We ran r2SCAN on EuAl₃₅ON₃₅ (P3m1) and found that its bulk modulus K is 203 GPa.